Calculated properties

- Heusler FeCo<sub>2</sub>In: r2SCAN meta-GGA net magnetic moment μ 1.37 μB per atom
- Au2Co2TeO6 in C2/m: r2SCAN+rVV10 net magnetic moment μ 0.54 μB per atom
- Sc<sub>2</sub>MnFeIr<sub>2</sub>Al<sub>2</sub> in P-4m2: rVV10 net magnetic moment μ 0.37 μB per atom
- Mn<sub>3</sub>Nb<sub>2</sub>Ru<sub>3</sub> in Cmmm: DFT (PBEsol) net magnetic moment μ 0.86 μB per atom
- BaIrPtO<sub>6</sub> in P312, +1% biaxial strain in the (0001) plane: r2SCAN+rVV10 net magnetic moment μ 0.33 μB per atom
- V<sub>6</sub>NiGe in Pm-3: DFT-LDA net magnetic moment μ 0.00 μB per atom
- Ti<sub>4</sub>TaCrC<sub>4</sub> in P3m1: DFT (PBEsol) net magnetic moment μ 0.01 μB per atom
- CoFCl in P21/m, spins up-down-up-down: B3PW91 net magnetic moment μ 0.00 μB per atom
- FrCrS<sub>2</sub> in R-3m, spins parallel: HSE06 hybrid DFT net magnetic moment μ 0.75 μB per atom
- Sr<sub>2</sub>HfNiO<sub>6</sub> in P4/mmm, -2.25% biaxial strain in the (110) plane: MS0 net magnetic moment μ 0.01 μB per atom
- Hf<sub>2</sub>CrMn<sub>3</sub> in R-3m: AM05 net magnetic moment μ 0.33 μB per atom
- CoCuO<sub>4</sub> in Cmmm, on the lattice of IrCuO4: DFT (PBEsol) net magnetic moment μ 0.41 μB per atom
- CrRh5 in Cmmm: DFT (PBEsol) net magnetic moment μ 0.12 μB per atom
- Hf<sub>3</sub>TaFe<sub>4</sub> in P4/mmm: PBEsol+SOC net magnetic moment μ 0.13 μB per atom
- Ni<sub>3</sub>O<sub>2</sub> in Cmcm: DFT (PBEsol) net magnetic moment μ 0.44 μB per atom
- Y<sub>2</sub>FeC<sub>2</sub> in C2/m, -3% biaxial strain in the (001) plane: DFT (PBEsol) net magnetic moment μ 0.09 μB per atom